Relaxed structures from a DFT study of an ordered monolayer of the alcohol C4H10O (R-OH → RO* + ½ H2, R = butyl) on bare Mo(110)

They can include metastable forms, forms that only their symmetry keeps from distorting, and reference structures, such as a clean host or a free molecule. Many lattices were held, and may come from another functional. Learned potentials proposed many of the starting structures, and made any amorphous part.

A slab (4 C, 9 H, 12 Mo and 1 O atoms), relaxed in rev-vdW-DF2 with the first 6 atoms held:
26
Lattice="0.9076 5.1342 0 -3.6304 2.5671 0 0 0 30" pbc="T T F"
Mo -1.815 1.284 1
Mo -2.723 3.851 1
Mo 0 3.851 1
Mo 0 0 3.223
Mo -0.908 2.567 3.223
Mo -1.815 5.134 3.223
Mo -1.801 1.282 5.448
Mo -2.718 3.848 5.45
Mo 0.009 3.838 5.453
Mo -3.581 2.554 7.634
Mo -0.899 2.555 7.593
Mo -1.791 5.089 7.632
O -3.278 4.261 9.086
C -3.289 4.404 10.522
H -1.789 1.602 10.63
H 0.391 2.92 10.743
H -2.362 3.932 10.905
H 0.023 5.255 10.965
C -0.891 1.213 11.152
C -0.976 1.505 12.652
H -0.986 2.601 12.806
H -2.227 6.384 12.82
H -0.065 1.137 13.159
H -1.294 4.923 13.208
C -1.305 6.022 13.303
H -1.367 6.266 14.375

A slab (4 C, 9 H, 12 Mo and 1 O atoms), relaxed in rev-vdW-DF2 with the first 6 atoms held:
26
Lattice="0.9076 5.1342 0 -3.6304 2.5671 0 0 0 30" pbc="T T F"
Mo -1.815 1.284 1
Mo -2.723 3.851 1
Mo 0 3.851 1
Mo 0 0 3.223
Mo -0.908 2.567 3.223
Mo -1.815 5.134 3.223
Mo -0.913 6.416 5.437
Mo -2.727 3.853 5.47
Mo -0.004 3.851 5.465
Mo -0.008 0.008 7.534
Mo -0.911 2.614 7.655
Mo -1.832 5.093 7.66
O -3.154 5.188 9.342
H 0.367 4.685 9.751
C 0.415 3.69 10.291
H -1.104 6.308 10.67
H -0.55 3.621 10.829
C -2.043 6.281 11.256
H -3.015 3.28 11.533
H -2.034 5.352 11.856
C -3.034 2.373 12.169
H -0.923 2.41 12.735
H 0.526 4.947 12.683
C -1.917 2.439 13.21
H -1.979 3.363 13.807
H -1.973 1.588 13.908

A slab (4 C, 9 H, 12 Mo and 1 O atoms), relaxed in rev-vdW-DF2 with the first 6 atoms held:
26
Lattice="0.9076 5.1342 0 -3.6304 2.5671 0 0 0 30" pbc="T T F"
Mo -1.815 1.284 1
Mo -2.723 3.851 1
Mo 0 3.851 1
Mo 0 0 3.223
Mo -0.908 2.567 3.223
Mo -1.815 5.134 3.223
Mo -0.923 6.421 5.446
Mo -2.733 3.863 5.455
Mo -0.005 3.854 5.45
Mo -0.928 2.613 7.633
Mo -1.821 5.147 7.59
Mo 0.855 5.153 7.636
O 0.559 3.43 9.085
C -3.033 5.787 10.511
H -0.896 5.96 10.619
H -3.089 4.694 10.678
H -0.315 3.681 10.938
H -2.667 2.327 10.965
C -1.782 6.368 11.145
C -1.711 6.059 12.642
H -1.715 4.962 12.787
H -0.458 1.137 12.869
H -2.625 6.432 13.14
H -1.371 2.625 13.2
C -1.387 1.528 13.315
H -1.365 1.305 14.393

A slab (8 C, 18 H, 28 Mo and 2 O atoms), relaxed in rev-vdW-DF2 with the first 14 atoms held:
56
Lattice="0 7.7012 0 -6.3532 2.5671 0 0 0 30" pbc="T T F"
Mo -1.815 1.284 1
Mo -5.446 3.851 1
Mo -2.723 3.851 1
Mo 0 3.851 1
Mo -3.63 6.418 1
Mo -0.908 6.418 1
Mo -4.538 8.985 1
Mo 0 0 3.223
Mo -3.63 2.567 3.223
Mo -0.908 2.567 3.223
Mo -4.538 5.134 3.223
Mo -1.815 5.134 3.223
Mo -5.446 7.701 3.223
Mo -2.723 7.701 3.223
Mo -1.822 1.285 5.443
Mo -6.35 6.405 5.422
Mo -0.88 6.411 5.445
Mo -5.421 3.839 5.483
Mo -2.715 3.851 5.461
Mo -3.628 6.41 5.459
Mo -4.538 8.976 5.458
Mo -0.058 0.024 7.62
Mo -0.832 2.51 7.603
Mo -1.782 5.048 7.598
Mo -4.571 5.221 7.632
Mo -5.425 7.681 7.641
Mo -2.634 7.7 7.56
Mo -3.544 2.489 7.719
O -3.272 4.306 9.065
O -5.172 9.37 9.067
H -1.069 3.759 10.351
C -3.066 4.515 10.486
C -5.335 9.32 10.505
H -2.801 5.58 10.619
H -3.415 8.378 10.647
H -0.047 6.529 10.707
H -2.261 2.55 10.848
H -4.778 7.267 10.831
H -5.116 2.627 10.902
C -1.963 3.606 10.995
H -4.027 4.332 11.005
C -4.416 8.274 11.114
H -5.954 5.537 12.264
C -1.583 3.849 12.455
H -1.239 4.893 12.575
C -4.294 8.403 12.633
H -2.335 7.458 12.756
H -3.945 1.722 12.881
H -0.835 1.84 12.862
C -0.487 2.886 12.915
H -2.473 3.745 13.105
H -3.692 6.348 13.051
H -5.289 8.298 13.103
C -3.331 7.374 13.224
H -0.17 3.085 13.95
H -3.207 7.508 14.309

A slab (8 C, 18 H, 28 Mo and 2 O atoms), relaxed in rev-vdW-DF2 with the first 14 atoms held:
56
Lattice="-9.076 2.5671 0 -0.9076 -5.1342 0 0 0 30" pbc="T T F"
Mo -2.723 -3.851 1
Mo -9.076 -1.284 1
Mo -6.353 -1.284 1
Mo -3.63 -1.284 1
Mo -0.908 -1.284 1
Mo -7.261 1.283 1
Mo -4.538 1.284 1
Mo -7.261 -2.567 3.223
Mo -4.538 -2.567 3.223
Mo -1.815 -2.567 3.223
Mo -8.168 0 3.223
Mo -5.446 0 3.223
Mo -2.723 0 3.223
Mo 0 0 3.223
Mo -9.068 -1.292 5.438
Mo -7.268 1.289 5.438
Mo -2.719 -3.876 5.455
Mo -5.451 -3.824 5.458
Mo -6.345 -1.27 5.46
Mo -3.631 -1.282 5.478
Mo -0.915 -1.296 5.461
Mo -8.167 0 7.543
Mo -4.485 -2.637 7.635
Mo -9.94 -2.529 7.646
Mo -1.779 -2.517 7.636
Mo -5.483 -0.048 7.645
Mo -2.778 0.072 7.63
Mo -7.298 -2.607 7.652
O -1.429 -0.841 9.046
O -5.84 -1.74 9.058
H -1.128 -4.185 10.517
C -6.087 -1.688 10.486
C -1.208 -0.95 10.473
H -0.319 -1.599 10.597
H -7.039 -1.136 10.613
H -4.622 -0.128 10.635
H -6.238 -2.727 10.836
H -2.081 -1.466 10.909
C -1.877 -4.734 11.124
H -2.808 -4.136 11.092
C -4.965 -0.995 11.238
H -4.101 -1.679 11.328
H -6.249 0.197 12.494
H -8.584 2.255 12.545
C -1.371 -4.888 12.561
C -5.416 -0.52 12.621
H -9.505 -0.361 12.725
H -3.853 0.983 12.857
H -1.169 -0.371 13.143
H -5.83 -1.371 13.195
C -1.164 -3.548 13.264
H -2.109 -2.979 13.312
C -4.287 0.136 13.415
H -3.475 -0.583 13.613
H -0.801 -3.682 14.294
H -4.641 0.516 14.386

A slab (8 C, 18 H, 28 Mo and 2 O atoms), relaxed in rev-vdW-DF2 with the first 14 atoms held:
56
Lattice="0 7.7012 0 -6.3532 2.5671 0 0 0 30" pbc="T T F"
Mo -1.815 1.284 1
Mo -5.446 3.851 1
Mo -2.723 3.851 1
Mo 0 3.851 1
Mo -3.63 6.418 1
Mo -0.908 6.418 1
Mo -4.538 8.985 1
Mo 0 0 3.223
Mo -3.63 2.567 3.223
Mo -0.908 2.567 3.223
Mo -4.538 5.134 3.223
Mo -1.815 5.134 3.223
Mo -5.446 7.701 3.223
Mo -2.723 7.701 3.223
Mo -2.716 3.844 5.44
Mo -0.005 3.873 5.43
Mo -1.806 1.285 5.462
Mo -5.459 3.855 5.458
Mo -3.649 6.422 5.456
Mo -0.916 6.422 5.468
Mo -4.527 8.969 5.473
Mo -4.541 5.119 7.535
Mo -3.692 2.643 7.565
Mo -0.954 2.567 7.616
Mo -1.783 5.096 7.58
Mo -6.322 10.21 7.64
Mo -2.739 7.647 7.74
Mo -5.462 7.754 7.703
O -1.215 0.942 9.065
O -4.162 7.565 9.364
H -4.171 5.558 9.993
C -4.21 6.595 10.42
C -1.184 1.053 10.512
H -2.007 3.037 10.5
H -3.214 1.742 10.613
H -6.339 6.635 10.616
H -0.158 1.359 10.795
H -1.374 7.748 10.923
C -2.221 2.061 10.981
H -3.293 6.71 11.033
H -5.478 8.924 11.175
C -5.455 6.776 11.27
H -5.472 5.968 12.027
C -5.532 8.14 11.953
H -1.344 5.65 12.144
C -2.258 2.234 12.5
H -3.106 4.241 12.465
H -4.317 2.95 12.611
H -4.644 8.271 12.598
C -0.449 5.751 12.78
H -1.262 2.547 12.863
C -3.309 3.261 12.927
H -2.468 1.261 12.982
H -0.486 6.742 13.262
H -0.522 4.99 13.575
H -3.321 3.399 14.02

A slab (4 C, 9 H, 16 Mo and 1 O atoms), relaxed in rev-vdW-DF2 with the first 8 atoms held:
30
Lattice="5.4456 0 0 -1.8152 5.1342 0 0 0 30" pbc="T T F"
Mo 0.908 1.284 1
Mo 3.63 1.284 1
Mo 0 3.851 1
Mo 2.723 3.851 1
Mo 0 0 3.223
Mo 2.723 0 3.223
Mo -0.908 2.567 3.223
Mo 1.815 2.567 3.223
Mo 3.647 1.271 5.418
Mo 0.916 1.27 5.476
Mo 2.732 3.846 5.477
Mo -0.001 3.854 5.462
Mo 1.898 2.505 7.556
Mo 5.347 0.067 7.655
Mo -0.848 2.542 7.657
Mo 0.961 5.082 7.694
O -0.618 4.252 9.062
H 3.038 0.919 10.528
C -0.838 4.051 10.485
H 3.582 3.656 10.577
H 0.559 0.99 10.828
H -0.125 3.269 10.811
C 1.15 0.182 11.303
C 2.6 0.625 11.503
H 1.38 4.897 11.861
H 2.143 2.655 12.157
H -1.129 5.124 12.291
C 2.714 1.776 12.501
H 3.76 2.09 12.646
H 2.312 1.486 13.486

A slab (4 C, 9 H, 16 Mo and 1 O atoms), relaxed in rev-vdW-DF2 with the first 8 atoms held:
30
Lattice="-5.4456 0 0 -0.9076 -5.1342 0 0 0 30" pbc="T T F"
Mo -5.446 -3.851 1
Mo -2.723 -3.851 1
Mo -3.63 -1.284 1
Mo -0.908 -1.284 1
Mo -4.538 -2.567 3.223
Mo -1.815 -2.567 3.223
Mo -2.723 0 3.223
Mo 0 0 3.223
Mo -3.615 -1.28 5.435
Mo -5.447 -3.848 5.466
Mo -2.718 -3.846 5.476
Mo -0.891 -1.308 5.453
Mo -6.278 -5.131 7.632
Mo -1.901 -2.54 7.647
Mo -2.651 -0.086 7.583
Mo -4.513 -2.57 7.664
O -6.004 -3.425 9.061
H -3.942 -4.118 10.519
C -5.975 -3.444 10.51
H -4.235 -0.283 10.582
H -1.534 -3.748 10.858
H -5.78 -2.409 10.851
C -4.906 -4.411 10.986
C -4.752 -4.478 12.505
H -1.817 -0.152 12.452
H -3.085 -1.387 12.581
H -4.473 -3.481 12.895
C -2.793 -0.377 12.915
H -5.723 -4.729 12.97
H -2.652 -0.406 14.006

A slab (4 C, 9 H, 16 Mo and 1 O atoms), relaxed in rev-vdW-DF2 with the first 8 atoms held:
30
Lattice="3.6304 5.1342 0 -3.6304 2.5671 0 0 0 30" pbc="T T F"
Mo -1.815 1.284 1
Mo 0.908 1.284 1
Mo 0 3.851 1
Mo 2.723 3.851 1
Mo 0 0 3.223
Mo -0.908 2.567 3.223
Mo 1.815 2.567 3.223
Mo 0.908 5.134 3.223
Mo -0.893 6.406 5.43
Mo 0.896 1.29 5.463
Mo 0.012 3.849 5.466
Mo 1.821 6.41 5.464
Mo -0.899 2.559 7.597
Mo 0.88 5.154 7.585
Mo -1.754 5.105 7.664
Mo 0.05 7.642 7.663
O 0.372 1.676 9.051
C 0.313 1.785 10.498
H -1.793 1.37 10.558
H 0.248 2.863 10.739
H 2.865 5.081 10.764
H -2.358 3.963 10.889
C -0.868 1.012 11.054
C -1 1.141 12.571
H 0.504 5.79 12.633
H -1.123 2.207 12.843
H 1.575 4.394 12.888
H -0.067 0.805 13.06
C 1.446 5.467 13.106
H 1.336 5.578 14.195
